Calculated properties

[r²SCAN with HSE06 band edges] ordered Ga0.875Al0.125As (F-43m, No. 216), phosphorus replacing aluminum (PAl), alloy with ordered site occupancies (remark: such peaks were too low in GaN): PL band maximum ħω_max for radiative capture of a CBM electron in charge state +2 = 0.67 eV
[r²SCAN+rVV10] 4H-SiC(0001), with one OH on each top Si atom, reaction O-H* + ZnEt2 → O-ZnEt* + C2H6 (first ligand exchange), 0.98 nm² cell (remark: on the hexagonally stacked one of this polytype's two terraces): saddle-point distance R(H···C) of the bond formed in the reaction = 1.41 Å, saddle-point distance R(Zn···O) of the bond formed in the reaction = 2.86 Å, TS bond length of the scissile O-H bond = 1.23 Å, TS bond length of the scissile Zn-C bond = 2.12 Å, TS imaginary frequency (lower bound) = 1002 cm⁻¹
[r²SCAN] Ta2C (P-3m1), Os on Ta's site, rich limits set by the pure elements or spontaneous vacancies, ignoring other compounds (remark: not checked against measurements): defect formation energy of dissolved Os, Ta-rich chemical potentials, bulk Os reference = 2.03 eV, defect formation energy of dissolved Os, C-rich chemical potentials, bulk Os reference = 0.93 eV
[r²SCAN+rVV10//rev-vdW-DF2] atomic H on Al–Rh-terminated RhAl(110) in the presence of 7.9 adsorbed CH3 per nm², A = 1.01 nm² (remark: the same calculation in rev-vdW-DF2 missed its lab check on clean surfaces): formation energy relative to H2(g) = -0.40 eV, ΔE_ads relative to the clean surface (positive = weaker adsorption) = 0.20 eV
[a mean-field microkinetic model on rev-vdW-DF2 (worse than guessing on published processes)] thermal Ir ALD (CpIr(COD) + H2) on Ir(100), doses: 10 Pa for 2 s then 100 Pa for 10 s, with 5 s purges, cod: 1,5-cyclooctadiene (remark: this model missed its lab check; the model has no sink for the precursor's carbon, so any that stays limits growth; self-limited growth): net Ir growth per cycle at 300 °C = 0.26 atoms/nm², net Ir growth per cycle at 400 °C = 0.62 atoms/nm²
[r²SCAN] As-vacancy defect near the interface of pseudomorphically strained In0.5Al0.5As on In0.5Ga0.5As(001), depth in In0.5Ga0.5As = 6.6 Å relative to interface 1, first-shell neighbours 2×Ga, 2×In (remark: one site in one model; one charge is only metastable; the defect moves or rebonds away from this site; not converged with the cell's size; the same calculation in HSE06 missed its lab check): thermodynamic charge-state transition energy (-1/-3) from the valence band top of In0.5Ga0.5As = 0.82 eV, thermodynamic charge-state transition energy (-2/-3) from the valence band top of In0.5Ga0.5As = 0.76 eV
[r²SCAN-D4//ωB97X-D3(BJ)] gas-phase protolysis TaH3Cp2 + PH3 → TaH2(PH2)Cp2 + H2 (remark: the same calculation in ωB97M-V missed its lab check on activation energies): enthalpic barrier at 298 K from infinitely separated reactants along the singlet reaction path = 152.3 kJ/mol
[DD-PBE0 on HSE06 geometries] sinoite (Si2N2O), vanadium replacing silicon, charge -1, spin 1, about C1 symmetry, nucleus: V with 1 O at 1.81 Å and 3 N at 1.92 to 1.95 Å, part of the defect and with the most spin: Voronoi spin population of the atom = 1.837 electrons